DFT results

Au3Ge2 [No. 2], (100) slab, 19.5 Å thick film by BEEF-vdW (remark: doubtful: it includes the strain energy of another functional's geometry) → surface energy 0.5 J/m²
CeCoGe [No. 129], (100) slab, 6.1 Å thick film by SevenNet-l3i5 (machine-learned potential) → surface energy 1.0 J/m²